At the r2SCAN level, scheelite hafnium germanate shows a ρ_calc of 8.45 g/cc, an energy relative to competing phases of -14 meV atom⁻¹ and an energy of cohesion of 6.42 eV/atom.